crystal  symmetry  system  theory  remark  result  experimental value
Ba2HO6Os  Cm  neutral O monovacancy (V_O) (site 4 of 5), supercell size: 30 atoms  r²SCAN  not the ground state; doubtful  maximum site-projected spin moment 1.180 Bohr magnetons  -
Rb2Se5V (0 0 1)  C2  thickness t = 4.9 Å  HISS  not the ground state  maximum site-projected spin moment 1.225 Bohr magnetons  -
SrMnSn  P4/nmm  neutral Sn vacancy, 24-atom cell  r²SCAN  -  maximum site-projected spin moment 4.412 Bohr magnetons  -
MnO6PbZn2  R3  -  HSE  -  maximum site-projected spin moment 2.972 Bohr magnetons  -
KInW2O8  P-3m1  neutral H interstitial, 36-atom cell  MS-PBEl  doubtful: the result may have an error that comes from the set-up or the analysis  maximum site-projected spin moment 0.657 Bohr magnetons  -
CrMn3Te8  R-3m  sheet, 2 layers  HSE03  -  maximum site-projected spin moment 3.949 Bohr magnetons  -
trirutile O6Ta2V (1 0 0)  -  thickness t = 9.5 Å  r²SCAN+rVV10  not the ground state  maximum site-projected spin moment 2.223 Bohr magnetons  -
Ba2LaNbO6  P2_1/c  neutral Ba monovacancy (V_Ba), supercell size: 40 atoms  GGA-PBEsol  -  maximum site-projected spin moment 0.236 Bohr magnetons  -
Sr2IrNiO6  I4/m  (100) surface, 5.5 Å film  r²SCAN+rVV10  -  maximum site-projected spin moment 1.129 Bohr magnetons  -
Al5Fe4Ni (1 1 0)  P4/mmm  thickness t = 4.0 Å  BEEF-vdW  -  maximum site-projected spin moment 2.180 Bohr magnetons  -
LaMnO6Sb (11-20)  P312  thickness t = 5.1 Å  HISS  -  maximum site-projected spin moment 2.586 Bohr magnetons  -
1T-Te2V  -  Ta atom occupying a vanadium lattice site (Ta_V), 1 out of 9  HISS  -  maximum site-projected spin moment 2.024 Bohr magnetons  -
Br3Mo  Pmmn  -  r²SCAN  -  maximum site-projected spin moment 2.047 Bohr magnetons  -
Sr2CuP2O8  C2/m  (001) surface, 6.3 Å film  GGA-PBEsol  not the ground state  maximum site-projected spin moment 0.613 Bohr magnetons  -
CuFeO6Sb2  R3  -  r²SCAN  doubtful: a reported test of magnetic order or of stability may not show what is said of it  maximum site-projected spin moment 4.008 Bohr magnetons  -
MnNiO7V2  C2  -  HSE  not the ground state; doubtful: it relaxed to a cell whose proportions differ from the given one's by over 8%  maximum site-projected spin moment 4.353 Bohr magnetons; energy relative to the composition-weighted average of Ni2V2O7 and Mn2V2O7 in their C2/m forms -5.312 meV atom⁻¹  -
GdNbO4  I4_1/amd  -  N12-SX  -  maximum site-projected spin moment 6.835 Bohr magnetons  -
NiBi2O6  P42/mnm  -  HSE  doubtful  maximum site-projected spin moment 1.625 Bohr magnetons  -
O7PV3 (11-20)  R3m  thickness t = 4.0 Å  r²SCAN  -  maximum site-projected spin moment 1.936 Bohr magnetons  -
Fe  Fm-3m  -  vdW-DF-C09  doubtful  maximum site-projected spin moment 0.195 Bohr magnetons  Fe (γ (fcc), Fm-3m): ordered moment 0.7 μB (for Fe, approximate, metastable γ-Fe at low temperature)
USiO4  I41/a  -  HSE  -  maximum site-projected spin moment 1.704 Bohr magnetons  -
BaCrS3 (10-10)  P6_3/mmc  thickness t = 5.7 Å  HSE  -  maximum site-projected spin moment 2.422 Bohr magnetons  -
Sr2Ru3O8  C2/m  (110) surface, 5.4 Å film  HSE  -  maximum site-projected spin moment 1.334 Bohr magnetons  -
CsCo3O6  C2/m  (010) surface, 8.4 Å film  GGA-PBEsol  -  maximum site-projected spin moment 1.794 Bohr magnetons; density of states within about 0.2 eV of the Fermi energy 0.720 states/eV per atom; degree of spin polarisation around EF -57.29 %  -
CoMnO4  C2/m  -  HISS  -  maximum site-projected spin moment 2.829 Bohr magnetons  -
CNaNpO5 (1 0 0)  Pmn2_1  thickness t = 4.9 Å  HSE  -  maximum site-projected spin moment 1.498 Bohr magnetons  -
Bi2NaO6Ru (0 0 1)  P2_1/c  thickness t = 12.0 Å  r²SCAN  not the ground state  maximum site-projected spin moment 1.722 Bohr magnetons  -
CrPSe4  P-1  -  TASK  -  maximum site-projected spin moment 3.491 Bohr magnetons  -
CaFeO5Sb  C2/c  -  PBEsol+U  -  maximum site-projected spin moment 4.148 Bohr magnetons  -
Cs2I6Mn  Fm-3m  -  HSE  doubtful: the cell isn't fully relaxed  maximum site-projected spin moment 3.972 Bohr magnetons  -
Br3CsK2  P-3m1  Se atom occupying a Br lattice site (Se_Br) (next to 6 K), 1 out of 12  mTASK  doubtful: differences from other cells or methods may come from unequal k-meshes, smearings or other settings  maximum site-projected spin moment 0.551 Bohr magnetons  -
MoMnAs  F-43m  (110) surface, 5.9 Å film  PBEsol+SOC  doubtful  maximum site-projected spin moment 2.203 Bohr magnetons; maximum on-site orbital magnetic moment (absolute value) 0.020 Bohr magnetons  -